DFT results

AgBiF<sub>4</sub> (I4<sub>1</sub>/amd, tetragonal) / DFT (r2SCAN) / field gradient Vzz (F): 3.63 ×10²¹ V/m² / field gradient's asymmetry (F): 0.58